First-principles data

r²SCAN predicts that a Si dangling bond (backed by two Si and one Ge, a centre of the Pb family) near the interface of SiO<sub>2</sub> on Si<sub>0.75</sub>Ge<sub>0.25</sub>(001) strained to the silicon lattice (located in Si<sub>0.75</sub>Ge<sub>0.25</sub>, interface 1 at a distance of 0.9 Å) (remark: one site in one model; shallow levels aren't counted) has a thermodynamically stable charge state for E<sub>F</sub> at the Si<sub>0.75</sub>Ge<sub>0.25</sub> valence band maximum of 0.00 e and a thermodynamically stable charge state at E<sub>F</sub> = E<sub>CBM</sub> in Si<sub>0.75</sub>Ge<sub>0.25</sub> of -1 e.